Calculated properties

monoclinic Os2BSb (P21, #4) was studied in DFT-PBE, where its electronic DOS in a window of about ±0.2 eV centered on the Fermi energy equals 0.719 states/eV per atom.